DFT results

* tetragonal Sc5SnS4 (space group I4/m, No. 87): PET-OMat-S (machine-learned potential) enthalpy of formation -1.55 eV/atom
* SrRuO3 (space group Pnma): r2SCAN meta-GGA enthalpy of formation -2.05 eV/atom
* rhombohedral SrBi2TiO6 (space group R3, No. 146): BEEF-vdW strong-absorption edge at α = 10 × 10⁴ cm⁻¹ 2.978 eV, reflectance at 589 nm 21.79 %, RI at 589 nm 2.751, imaginary refractive index (589 nm) 0.000, RI at 193 nm 1.711, imaginary refractive index (193 nm) 1.781
* trigonal Cd3Zn3SSe5 (space group P3m1, No. 156): DFT (PBEsol) incompressibility 58 GPa
* Ti3S5Se (space group R3): TPSS computed E_gap 0.00 eV
* cubic CaY2O4 (space group Fd-3m, No. 227): HSE06 hybrid DFT Poisson's ratio from the Hill-averaged bulk and shear moduli 0.311, longitudinal sound speed in the polycrystalline material 6.678 km s⁻¹, transverse sound velocity vt of the polycrystalline aggregate 3.495 km s⁻¹, elastic Debye temperature θD 464.5 K
* rhombohedral CsIO3 (space group R3m, No. 160), -2.4% equibiaxial strain in (0001), other strain components zero: DFT (PBEsol) E_strained − E_unstrained 5.622 meV per atom, average in-plane stress (tensile positive) -1.863 GPa
* orthorhombic NaIn2Br3 (space group Immm, No. 71), Imm2 atomic arrangement: DFT (PBEsol) atomic volume 31.6 A^3/atom
* trigonal RbLiPbF6 (space group P312, No. 149): DFT (PBEsol) enthalpy of formation -2.43 eV/atom
* hexagonal Ru2Te (space group P63/mmc, No. 194): MS2 (remark: doubtful: it includes the strain energy of another functional's geometry) enthalpy of formation 0.34 eV/atom
* Nb4ZrB6 (space group Cmmm): PET-OMat-S (machine-learned potential) enthalpy of formation -0.82 eV/atom
* monoclinic In2TeS4 (space group C2/m, No. 12): HSE06+D3 computed E_gap 1.73 eV